First-principles data

At the r2SCAN+rVV10 level, C15H18Cl2O3 (P-1) shows a per-atom electron population of the occupied C(2p) states of 2.8, a mean energy of the filled carbon 2p states measured from the valence band edge of -4.64 eV, a per-atom electron population of the occupied H(1s) states of 0.7, a mean energy of the filled hydrogen 1s states measured from the valence band edge of -5.20 eV, a per-atom electron population of the occupied O(2p) states of 4.6 and a mean energy of the filled oxygen 2p states measured from the valence band edge of -3.98 eV.
At the r2SCAN level, Au2 Ga1 Sb1 (R3m) shows a per-atom electron population of the occupied Au(5d) states of 9.6, a normalized first moment of the occupied Au 5d projected density of states about E_F of -5.02 eV, a per-atom electron population of the occupied Ga(4s) states of 1.5, a normalized first moment of the occupied Ga 4s projected density of states about E_F of -6.12 eV, a per-atom electron population of the occupied Ga(4p) states of 2.0 and a normalized first moment of the occupied Ga 4p projected density of states about E_F of -4.20 eV.
At the r2SCAN level, Fe2 Pt2 Rh1 (C2/m) shows a per-atom electron population of the occupied Fe(3d) states of 6.5, a normalized first moment of the occupied Fe 3d projected density of states about E_F of -3.53 eV, a per-atom electron population of the occupied Rh(4d) states of 8.4, a normalized first moment of the occupied Rh 4d projected density of states about E_F of -2.61 eV, a per-atom electron population of the occupied Pt(5d) states of 9.0 and a normalized first moment of the occupied Pt 5d projected density of states about E_F of -3.71 eV.
At the r2SCAN level, Bi1 Ga1 O6 Te1 (P-31c) shows a per-atom electron population of the occupied O(2p) states of 5.0 and a mean energy of the filled oxygen 2p states measured from the valence band edge of -3.16 eV.
At the r2SCAN+U level, KTP-type KCr(PO4)F shows a per-atom electron population of the occupied K(3p) states of 6.0, a mean energy of the filled potassium 3p states measured from the valence band edge of -12.02 eV, a per-atom electron population of the occupied Cr(3d) states of 4.0, a mean energy of the filled chromium 3d states measured from the valence band edge of -2.53 eV, a per-atom electron population of the occupied P(3p) states of 1.0 and a mean energy of the filled phosphorus 3p states measured from the valence band edge of -5.71 eV.
At the r2SCAN level, Au4 Mg5 Rh1 (P4/mmm) shows a per-atom electron population of the occupied Rh(4d) states of 8.9, a normalized first moment of the occupied Rh 4d projected density of states about E_F of -2.04 eV, a per-atom electron population of the occupied Au(5d) states of 9.8 and a normalized first moment of the occupied Au 5d projected density of states about E_F of -5.10 eV.
At the r2SCAN level, Cs3CmSb2O6 (P-3m1) shows a per-atom electron population of the occupied Cs(5p) states of 5.9, a mean energy of the filled cesium 5p states measured from the valence band edge of -7.79 eV, a number of electrons in occupied 6d states per curium atom of 1.3, a mean energy of filled Cm 6d states referenced to the top of the valence band of -3.33 eV, a number of electrons in occupied 5f states per curium atom of 7.1 and a mean energy of filled Cm 5f states referenced to the top of the valence band of -1.14 eV.
According to r2SCAN+rVV10, Br6 Cd1 Mg1 Tl2 (R-3) has a per-atom electron population of the occupied Tl(6s) states of 2.0, a mean energy of the filled thallium 6s states measured from the valence band edge of -3.27 eV, a per-atom electron population of the occupied Tl(6p) states of 0.8, a per-atom electron population of the occupied Cd(4d) states of 10, a mean energy of the filled cadmium 4d states measured from the valence band edge of -7.50 eV and a per-atom electron population of the occupied Br(4p) states of 5.6.
According to r2SCAN, In5 La2 Pd4 (Fmmm) has a per-atom electron population of the occupied In(5s) states of 1.0, a normalized first moment of the occupied In 5s projected density of states about E_F of -6.10 eV, a per-atom electron population of the occupied In(5p) states of 2.1 and a normalized first moment of the occupied In 5p projected density of states about E_F of -2.91 eV.
According to r2SCAN+rVV10, Cd2 Se1 Te1 (R3m) has a per-atom electron population of the occupied Cd(4d) states of 10, a mean energy of the filled cadmium 4d states measured from the valence band edge of -8.34 eV, a per-atom electron population of the occupied Te(5s) states of 1.9, a mean energy of the filled tellurium 5s states measured from the valence band edge of -10.79 eV, a per-atom electron population of the occupied Te(5p) states of 5.1 and a mean energy of the filled tellurium 5p states measured from the valence band edge of -1.99 eV.
According to r2SCAN, Y2Ag3In (Fmmm) has a per-atom electron population of the occupied Y(4d) states of 2.1, a normalized first moment of the occupied Y 4d projected density of states about E_F of -1.99 eV, a per-atom electron population of the occupied Ag(4d) states of 9.8, a normalized first moment of the occupied Ag 4d projected density of states about E_F of -4.97 eV, a per-atom electron population of the occupied In(5s) states of 1.3 and a normalized first moment of the occupied In 5s projected density of states about E_F of -5.89 eV.
According to r2SCAN, BaWTeO5F2 (P21/c) has a per-atom electron population of the occupied Te(5p) states of 1.8, a mean energy of the filled tellurium 5p states measured from the valence band edge of -4.13 eV, a per-atom electron population of the occupied O(2p) states of 4.9, a mean energy of the filled oxygen 2p states measured from the valence band edge of -2.44 eV, a per-atom electron population of the occupied F(2p) states of 5.7 and a mean energy of the filled fluorine 2p states measured from the valence band edge of -3.03 eV.
According to r2SCAN, I1 O6 Rb1 Rh1 (P312) has a per-atom electron population of the occupied Rb(4p) states of 6.0, a mean energy of the filled rubidium 4p states measured from the valence band edge of -8.99 eV, a per-atom electron population of the occupied Rh(4d) states of 6.9, a mean energy of the filled rhodium 4d states measured from the valence band edge of -3.20 eV, a per-atom electron population of the occupied I(5p) states of 1.5 and a mean energy of the filled iodine 5p states measured from the valence band edge of -6.99 eV.
According to r2SCAN, Bi1 Ca6 Ni2 (Immm) has a per-atom electron population of the occupied Ni(3d) states of 9.1, a normalized first moment of the occupied Ni 3d projected density of states about E_F of -1.48 eV, a per-atom electron population of the occupied Bi(6s) states of 1.9, a normalized first moment of the occupied Bi 6s projected density of states about E_F of -10.94 eV, a per-atom electron population of the occupied Bi(6p) states of 4.9 and a normalized first moment of the occupied Bi 6p projected density of states about E_F of -2.42 eV.
According to r2SCAN, Co1 Ni1 (Pmmn) has a per-atom electron population of the occupied Co(3d) states of 7.7, a normalized first moment of the occupied Co 3d projected density of states about E_F of -2.99 eV, a per-atom electron population of the occupied Ni(3d) states of 8.8 and a normalized first moment of the occupied Ni 3d projected density of states about E_F of -2.45 eV.
At the r2SCAN level, Ga1 In1 Mg3 (P21/m) shows a per-atom electron population of the occupied In(5s) states of 1.5, a normalized first moment of the occupied In 5s projected density of states about E_F of -5.60 eV, a per-atom electron population of the occupied In(5p) states of 3.0, a normalized first moment of the occupied In 5p projected density of states about E_F of -3.01 eV, a per-atom electron population of the occupied Ga(4s) states of 1.6 and a normalized first moment of the occupied Ga 4s projected density of states about E_F of -5.81 eV.